DFT results

[DFT (r2SCAN)] Y6UO12 [R-3]: Fröhlich coupling constant α for electrons = 11.9, effective LO phonon energy ħω_LO = 68 meV
[r²SCAN+U and HSE06] Ba2CoRuO6 [C2/m]: ν of the strongest IR band = 497 cm⁻¹, integrated IR intensity (strongest peak) = 1937 km/mol, total intensity of the IR-active modes = 10591 km/mol, frequency of the highest polar LO mode = 715 cm⁻¹